Simulation summary

Bi2Ge2Se5 (P-3m1, No. 164) by r2SCAN+D4 => net magnetic moment μ 0.00 μB per atom
SrCaCd (P4/nmm) by r2SCAN+rVV10 => atomic volume 35.8 Å3/atom
perovskite SrBiO3 by HSE06 => theoretical Eg^dir 2.26 eV, theoretical energy gap including spin-orbit interaction 1.23 eV, density 7.45 g cm⁻³, formation energy with respect to competing phases 11 meV atom⁻¹
BaPd2Bi (Pnma, No. 62) by r²SCAN => E_f -0.66 eV/atom